DFT results

According to r²SCAN+rVV10, the reaction O-SiMe3* + N2O → O-SiMe2(OMe)* + N2 (oxidant's insertion; following O-H* + SiMe3(NMe2) → O-SiMe3* + HNMe2; the grafted Si is bonded to one O of the surface) on hydroxylated α-cristobalite SiO2(101) with 4.9 single silanols per nm² (slab model with a 1.63 nm² lateral cell) has a q_B(reacting Si, TS) of 3.05 e, a q_B(reacting C, TS) of -0.52 e, a q_B(reacting N, TS) of 0.08 e and a q_B(reacting O, TS) of -0.59 e.
According to r²SCAN+rVV10, pseudomorphic Os on Ni(100) has an ε_xx = ε_yy relative to fcc (100) at equal atomic volume (positive = tension) of -9.2 %.
According to DD-PBE0, an interstitial N2 molecule in amorphous InGaZnO4 of low density (5.24 g/cm³) (at a site beside a void where it rests at charge 0 as an N2 molecule, with N bonded to no metal, and N bonded to no metal, Fermi level at the conduction band minimum, against N2 gas) (remark: a learned potential made the glass; not checked against measurements; without dispersion; one site in one model) has a charged-state formation energy (q = 0) of 0.03 eV.
According to PBE0-D3(BJ)//ωB97X-D3(BJ), the gas-phase dissociative electron attachment e⁻ + GaMe(vinyl) → Ga(vinyl)⁻ + CH3 (remark: not checked against measurements) has a thermochemical onset at 0 K of 1.27 eV.
At the HSE06 on r²SCAN geometries level, an O atom (neighbours Ga at 1.90 Å (which has 4 O), Ga at 1.91 Å (3 O), Zn at 2.05 Å (4 O), Zn at 2.30 Å (5 O); 2.41 Å from the defect) at an O vacancy (charge +1; the missing O was bonded to 2 Ga and 1 Zn; nearest metals Ga at 1.6 Å, Ga at 1.8 Å, Zn at 2.5 Å, Ga at 3.0 Å and Zn at 3.3 Å) in amorphous Ga-Zn oxide (Ga:Zn = 1:1) (remark: a learned potential made the glass; this form is never the stable one in HSE06) shows a site-projected s spin magnetisation (PAW sphere) of 0.009 electrons and a p component of the local spin magnetization in the PAW sphere of 0.047 electrons.
At the a collision-limit estimate on ωB97M-V//PBE0-D3(BJ) level, the gas-phase reaction Y(tfac)3 → Y(tfac)2 + tfac (tfac: trifluoroacetylacetonato) (remark: not checked against measurements; the functionals disagree widely) shows a log10 k_∞ (s⁻¹), upper bound, 200 °C of -36.4, a log10 k_∞ (s⁻¹), upper bound, 300 °C of -26.4 and a log10 k_∞ (s⁻¹), upper bound, 400 °C of -19.3.
According to PBEsol ΔSCF on r²SCAN+rVV10 geometries, a C atom (in C6H18HfN3; bonded to 3 H and C; one of 2 alike) of the adsorbed product of the step N-Hf(NEtMe)3* + NH3 → N-Hf(NH2)(NEtMe)2* + HNEtMe (earlier: Hf(NEtMe)4 binds at N-H and loses NEtMe as HNEtMe) on β-Si3N4(0001) surface with 6.0 NH2 and 6.0 NH groups per nm² (adsorbate coverage of 0.67 per nm²) (remark: not checked against measurements; the product may have lower forms) has a ΔBE(C 1s) vs. C bonded to 3 H and 1 C in Hf(NEtMe)4(g) of -1.57 eV.
According to r²SCAN+rVV10, HfO2 (Pca2₁) ((001) film, equibiaxial strain +3% (tensile positive)) (remark: not checked against measurements) has a mean strain-clamped static permittivity, electronic plus ionic of 24.9, an out-of-plane static relative permittivity of the film, strain-clamped of 24.8, a mean optical dielectric constant of 4.71, a long-axis (a) static dielectric constant, strain-clamped of 20.3, a b-axis static k value at fixed strain of 29.7 and an ε_c at fixed strain (static, polar axis) of 24.8.
According to HSE06 ΔSCF on r²SCAN+rVV10 geometries, a surface O atom (bonded to 2 Al, and to Al of the adsorbate; accepting an H bond from O; level with the adsorbate-free surface's top heavy atom; one of 2 alike) beside the adsorbed product of the step O-H* + O-AlMe(OiPr)* → (O)2Al(OiPr)* + CH4 (earlier: AlMe2(OiPr) monomer binds at O-H and loses Me as CH4) on hydroxyl-covered (0001) face of alpha-Al2O3 bearing 15.3 bridged OH groups per square nanometre (adsorbate coverage of 0.73 per nm²) (remark: its lab check passed, but had no case like this; the product may have lower forms) has a BE(O 1s) relative to E_vac of the surface prior to adsorption (single-line experimental calibration) of 533.90 eV and an O 1s binding energy shift relative to the substrate peak of -0.25 eV.
At the DD-r²SCAN level, a vacancy of O in β-Ga2O3 (space group C2/m) (on the O site with 4 Ga neighbours at a mean 2.01 Å, net spin 0 μB at charge +2 and 1 μB at charge +1, in a metastable form at charge +1) (remark: one charge is never the lowest (negative U)) shows a (+2/+1) charge transition level above the VBM of 4.65 eV and a (+2/+1) charge transition level below the CBM of 0.89 eV.
According to transition-state theory on optB88-vdW//r²SCAN+rVV10, the reaction Ru(EtCp)(dmpd) → Ru(dmpd)* + EtCp* (Ru(EtCp)(dmpd) = (2,4-dimethylpentadienyl)(ethylcyclopentadienyl)ruthenium) at a full inhibitor layer of butylphosphonic acid (bound by BuPO3H2 → PC4H10O3* + ½ H2; 5.6 per nm²), less one molecule per cell, on TiN (100), bare (1.78 nm² supercell, gas pressure 10 Pa) (remark: not checked against measurements; a surface atom is drawn up, over an unknown barrier; from a constrained structure, not a true saddle; its electronic state is in doubt; the final products' energy is unknown; the top may be a constrained point on the way into the layer; with estimated vibrations) has a log10 of the site-normalized net reaction rate in s⁻¹ at 150 °C, with competing channels neglected of -92.1, a log10 of the site-normalized net reaction rate in s⁻¹ at 250 °C, with competing channels neglected of -74.8 and a log10 of the site-normalized net reaction rate in s⁻¹ at 350 °C, with competing channels neglected of -63.0.
According to HSE06, a Si vacancy near the interface of SiO2 on 4H-SiC(11-20) (4H-SiC region, 3.8 Å from interface no. 2, 4 C in the site's first coordination shell) (remark: one site in one model; the defect moves or rebonds away from this site; this method missed its lab check) has a defect effective U parameter centered on charge state +1 of 0.78 eV, a defect effective U parameter centered on charge state 0 of 0.03 eV and a defect effective U parameter centered on charge state -1 of 0.23 eV.